Computed values

When PtMo3SeS3Te4 (#160) is calculated with PET-MAD-S 1.6 (machine-learned potential), the Hill shear modulus is 31.35 GPa, the E_VRH is 80.86 GPa, the elastic stiffness constant C11 is 106.0 GPa, the elastic stiffness constant C12 is 40.51 GPa, the elastic stiffness constant C13 is 41.29 GPa and the elastic stiffness constant C33 is 119.3 GPa.
We ran PET-MAD-S 1.6 (machine-learned potential) on CuAuRh2Sc4 (#166) and found that its Hill shear modulus is 43.14 GPa, its E_VRH is 115.2 GPa, its elastic stiffness constant C11 is 173.2 GPa, its elastic stiffness constant C12 is 90.19 GPa, its elastic stiffness constant C13 is 86.59 GPa and its elastic stiffness constant C33 is 173.7 GPa.
We ran PET-OMAD-S (machine-learned potential) on Ir2ZrCa (#123) and found that its Hill shear modulus is 54.80 GPa, its E_VRH is 143.6 GPa, its elastic stiffness constant C11 is 198.1 GPa, its elastic stiffness constant C12 is 94.23 GPa, its elastic stiffness constant C13 is 95.45 GPa and its elastic stiffness constant C33 is 170.2 GPa.
We ran SevenNet-0 (machine-learned potential) on Sn2Cd2PSb3 (#5) and found that its Hill shear modulus is 8.26 GPa, its E_VRH is 23.11 GPa and its VRH Poisson's ratio is 0.399.
We ran MACE-MPA-0 (machine-learned potential) on AlPd2ScSr (#119) and found that its Hill shear modulus is 24.35 GPa, its E_VRH is 64.04 GPa, its elastic stiffness constant C11 is 78.05 GPa, its elastic stiffness constant C12 is 48.32 GPa, its elastic stiffness constant C13 is 44.95 GPa and its elastic stiffness constant C33 is 86.96 GPa.
We ran MACE-MPA-0+D3(BJ) (machine-learned potential) on HgCd2Mg2SeTe4 (#8) and found that its Hill shear modulus is 12.02 GPa, its E_VRH is 32.72 GPa, its highest zone-center phonon frequency of the computed cell is 276.6 1/cm, its energy relative to the composition-weighted average of Cd4HgSeTe4 and Mg4HgSeTe4 in their Imm2 forms is 7.041 meV atom⁻¹, its VRH Poisson's ratio is 0.361 and its longitudinal acoustic velocity (polycrystalline average) is 3.219 km s⁻¹.
When TiNiCo6 (Fm-3m) is calculated with EAM (force field), the Hill shear modulus is 59.80 GPa, the E_VRH is 159.7 GPa, the highest zone-center phonon frequency of the computed cell is 373.9 1/cm, the energy relative to the composition-weighted average of TiCo3 and NiCo3 in their Pm-3m forms is 5.470 meV atom⁻¹, the VRH Poisson's ratio is 0.336 and the longitudinal acoustic velocity (polycrystalline average) is 5.484 km s⁻¹.
When PdAsO4 (#109) is calculated with SevenNet-0 (machine-learned potential), the Hill shear modulus is 53.45 GPa, the E_VRH is 144.1 GPa, the elastic stiffness constant C11 is 292.7 GPa, the elastic stiffness constant C12 is 7.12 GPa, the elastic stiffness constant C13 is 135.9 GPa and the elastic stiffness constant C33 is 352.9 GPa.
When Ga6VTi5 (#71) is calculated with PET-OMat-S (machine-learned potential), the Hill shear modulus is 61.76 GPa, the E_VRH is 157.7 GPa, the VRH Poisson's ratio is 0.277, the longitudinal acoustic velocity (polycrystalline average) is 5.613 km s⁻¹, the transverse wave speed cT in a polycrystalline solid is 3.118 km s⁻¹ and the θD from elastic constants is 415.2 K.
We ran PET-OMat-S (machine-learned potential) on CdCaBaAs2 (#36) and found that its Hill shear modulus is 25.37 GPa, its E_VRH is 62.77 GPa, its VRH Poisson's ratio is 0.237, its longitudinal acoustic velocity (polycrystalline average) is 3.826 km s⁻¹, its transverse wave speed cT in a polycrystalline solid is 2.247 km s⁻¹ and its θD from elastic constants is 241.2 K.
We ran PBEsol on Hg2MgS3 (#36) and found that its Hill shear modulus is 15.94 GPa, its E_VRH is 43.84 GPa, its VRH Poisson's ratio is 0.375, its longitudinal acoustic velocity (polycrystalline average) is 3.673 km s⁻¹, its transverse wave speed cT in a polycrystalline solid is 1.641 km s⁻¹ and its θD from elastic constants is 190.1 K.
We ran MACE-MPA-0 (machine-learned potential) on Pu2SeS (P4/mmm) and found that its Hill shear modulus is 43.88 GPa, its E_VRH is 108.7 GPa, its energy relative to the composition-weighted average of PuSe and PuS in their Fm-3m forms is 27.12 meV atom⁻¹, its VRH Poisson's ratio is 0.239, its longitudinal acoustic velocity (polycrystalline average) is 3.489 km s⁻¹ and its transverse wave speed cT in a polycrystalline solid is 2.043 km s⁻¹.
When MgS (#217) is calculated with PET-MAD-S 1.6 (machine-learned potential), the Hill shear modulus is 9.03 GPa, the E_VRH is 25.28 GPa, the elastic stiffness constant C11 is 44.94 GPa, the elastic stiffness constant C12 is 40.95 GPa, the elastic stiffness constant C44 is 21.46 GPa and the VRH Poisson's ratio is 0.400.
When Al2InAs2Sb (#8) is calculated with PET-OMAD-S (machine-learned potential), the Hill shear modulus is 28.63 GPa, the E_VRH is 73.42 GPa, the VRH Poisson's ratio is 0.282, the longitudinal acoustic velocity (polycrystalline average) is 4.529 km s⁻¹, the transverse wave speed cT in a polycrystalline solid is 2.495 km s⁻¹ and the θD from elastic constants is 277.7 K.
We ran EAM (force field) on TaW2Mo (Fm-3m) and found that its Hill shear modulus is 123.3 GPa, its E_VRH is 320.3 GPa, its elastic stiffness constant C11 is 419.9 GPa, its elastic stiffness constant C12 is 187.1 GPa, its elastic stiffness constant C44 is 128.2 GPa and its VRH Poisson's ratio is 0.298.
We ran PET-MAD-S 1.6 (machine-learned potential) on In2AgSr (#166) and found that its Hill shear modulus is 22.14 GPa, its E_VRH is 55.86 GPa, its elastic stiffness constant C11 is 89.87 GPa, its elastic stiffness constant C12 is 29.41 GPa, its elastic stiffness constant C13 is 22.67 GPa and its elastic stiffness constant C33 is 44.73 GPa.
When Mg2B (#164) is calculated with PET-OMat-S (machine-learned potential), the Hill shear modulus is 41.95 GPa, the E_VRH is 102.4 GPa, the elastic stiffness constant C11 is 169.4 GPa, the elastic stiffness constant C12 is 28.29 GPa, the elastic stiffness constant C13 is 15.88 GPa and the elastic stiffness constant C33 is 106.2 GPa.
When Y4Sb3Te (Cmmm) is calculated with PET-OMat-S (machine-learned potential), the Hill shear modulus is 33.20 GPa, the E_VRH is 84.03 GPa, the highest zone-center phonon frequency of the computed cell is 167.2 1/cm, the VRH Poisson's ratio is 0.266, the longitudinal acoustic velocity (polycrystalline average) is 4.194 km s⁻¹ and the transverse wave speed cT in a polycrystalline solid is 2.370 km s⁻¹.
We ran PET-OMAD-S (machine-learned potential) on In2Al3P5 (R3m) and found that its Hill shear modulus is 36.28 GPa, its E_VRH is 93.70 GPa, its VRH Poisson's ratio is 0.291, its Vickers hardness HV from an empirical formula is 5.479 GPa, its longitudinal acoustic velocity (polycrystalline average) is 5.968 km s⁻¹ and its transverse wave speed cT in a polycrystalline solid is 3.239 km s⁻¹.
When GaIn3Se3S (#26) is calculated with PET-OMat-S+D3(BJ) (machine-learned potential), the Hill shear modulus is 14.29 GPa, the E_VRH is 36.66 GPa and the VRH Poisson's ratio is 0.283.
We ran MACE-MPA-0 (machine-learned potential) on HgZn2Co3Zr3 (#38) and found that its Hill shear modulus is 45.37 GPa, its E_VRH is 121.6 GPa, its highest zone-center phonon frequency of the computed cell is 219.3 1/cm, its energy relative to the composition-weighted average of ZrCoZn and ZrCoHg in their P-62m forms is -12.21 meV atom⁻¹, its VRH Poisson's ratio is 0.340 and its longitudinal acoustic velocity (polycrystalline average) is 4.606 km s⁻¹.
When Y2TeS (P63/mmc) is calculated with PET-MAD-S 1.6 (machine-learned potential), the Hill shear modulus is 42.88 GPa, the E_VRH is 107.0 GPa, the elastic stiffness constant C11 is 113.5 GPa, the elastic stiffness constant C12 is 43.01 GPa, the elastic stiffness constant C13 is 51.30 GPa and the elastic stiffness constant C33 is 119.6 GPa.
We ran SevenNet-l3i5 (machine-learned potential) on CoFeLaB2 (#119) and found that its Hill shear modulus is 42.95 GPa, its E_VRH is 113.0 GPa, its VRH Poisson's ratio is 0.316, its longitudinal acoustic velocity (polycrystalline average) is 4.887 km s⁻¹, its transverse wave speed cT in a polycrystalline solid is 2.535 km s⁻¹ and its θD from elastic constants is 353.2 K.
We ran PET-OMat-S (machine-learned potential) on Hf3ZrTa4Nb4 (Cm) and found that its Hill shear modulus is 38.48 GPa, its E_VRH is 105.7 GPa, its highest zone-center phonon frequency of the computed cell is 181.2 1/cm, its energy relative to the composition-weighted average of HfTaNb and ZrTaNb in their P3m1 forms is 0.122 meV atom⁻¹, its VRH Poisson's ratio is 0.373 and its longitudinal acoustic velocity (polycrystalline average) is 3.948 km s⁻¹.